{"compound": "Ga2Zn12Mg5", "space_group": "C2/m", "method": "r2SCAN", "states at the Fermi level per eV per atom of its element (Zn 3d)": 0.007, "states at the Fermi level per eV per atom of its element (Ga 4s)": 0.067, "states at the Fermi level per eV per atom of its element (Ga 4p)": 0.34}
{"compound": "AgLa5", "space_group": "P4/mmm", "method": "r2SCAN", "reflectance (450 nm) [%]": 65, "reflectance (550 nm) [%]": 62, "reflectance (633 nm) [%]": 62, "reflectance (650 nm) [%]": 63}